First-principles data

## Cs2Ac2ZrSe6 in C2/m, N on Se's site, site 4i at 0.23 0 0.31, in the growth that favours it most
r2SCAN+rVV10 with HSE06 band edges results
formation energy with the Fermi level at midgap: 2.12 eV

## AlAs, complex formed by substitutional carbon on the arsenic site and substitutional beryllium on the aluminum site
hybrid DFT (HSE06) results
remark: Be_Al–C_As(0) may not be converged
pair binding energy (positive means attraction) for Be_Al[−1] + C_As[−1] + 2 h⁺ → (Be_Al–C_As)[0]: -0.24 eV